Formula  Space group  System  Method  Result  experiment
Al2ScGaO6  I-42m, #121  -  MACE-MPA-0 (machine-learned potential)  softest optical mode frequency at q = 0 (negative if unstable) -317.8 cm-1  -
α-quartz SiO2  P3221, #154  +2.4% biaxial strain in the (0001) plane, other dimensions held  PBE  softest optical mode frequency at q = 0 (negative if unstable) 68.74 cm-1; relative permittivity εr (electronic contribution, averaged over directions) 2.360  unstrained SiO2 (α-quartz, P3121): electronic permittivity = 2.4
SnZrPb2O6  Amm2, #38  -  MACE-MPA-0 (machine-learned potential)  softest optical mode frequency at q = 0 (negative if unstable) -65.47 cm-1  -
ScSbSeTe2  -  sheet  PBEsol  softest optical mode frequency at q = 0 (negative if unstable) 53.09 cm-1  -
ordered Cd0.5Hg0.5CuS2  P3m1, #156  -  PET-OMat-S (machine-learned potential)  softest optical mode frequency at q = 0 (negative if unstable) 25.58 cm-1  -
Ge3SSe2  Immm, #71  -  PET-MAD-S 1.6 (machine-learned potential)  softest optical mode frequency at q = 0 (negative if unstable) -141.8 cm-1  -
CuAu-ordered GaP0.5As0.5  P-4m2, #115  -  PET-OMAD-S (machine-learned potential)  softest optical mode frequency at q = 0 (negative if unstable) 82.81 cm-1  -
WTaFe2  Fm-3m  -  EAM (force field)  softest optical mode frequency at q = 0 (negative if unstable) 156.3 cm-1  -
ZnCd2S2Se  I-4m2, #119  -  PBEsol  softest optical mode frequency at q = 0 (negative if unstable) 40.98 cm-1  -
Ba2OS  R-3m, #166  -1% biaxial strain in the (0001) plane  PBEsol  softest optical mode frequency at q = 0 (negative if unstable) 65.07 cm-1; relative permittivity εr (electronic contribution, averaged over directions) 4.954; long-wavelength refractive index n∞ averaged over polarisation directions 2.226  -
Sn3SeTe2  P-3m1, #164  +2.4% biaxial strain in the (0001) plane  r²SCAN  softest optical mode frequency at q = 0 (negative if unstable) -69.47 cm-1  -
half-Heusler CoTiSb  -  +2.4% biaxial strain in the (111) plane, other dimensions held  PBE  softest optical mode frequency at q = 0 (negative if unstable) 207.7 cm-1; relative permittivity εr (electronic contribution, averaged over directions) 21.20; long-wavelength refractive index n∞ averaged over polarisation directions 4.604  -
AlScCO  P63mc, #186  -  MACE-MPA-0 (machine-learned potential)  softest optical mode frequency at q = 0 (negative if unstable) 113.8 cm-1  -
FeSb  P63/mmc, #194  -  PBEsol  softest optical mode frequency at q = 0 (negative if unstable) 145.9 cm-1  -
ZrCo2Si6  Immm, #71  -  SevenNet-l3i5 (machine-learned potential)  softest optical mode frequency at q = 0 (negative if unstable) 92.38 cm-1  -
Pb3C2Ge  P3m1, #156  -  PET-MAD-S 1.6 (machine-learned potential)  softest optical mode frequency at q = 0 (negative if unstable) 33.35 cm-1  -